DFT-r2SCAN predicts that the Al_B-B_N complex in h-BN (defect charge -2, lattice constants taken from experiment) has a Bader charge of B (mean over 2 atoms 2.9 Å from the defect's centre) of 2.21 e, a Bader charge of N (mean over 2 atoms 3.0 Å from the defect's centre) of -2.22 e and a Bader charge of N (mean over 2 atoms 3.2 Å from the defect's centre) of -2.20 e.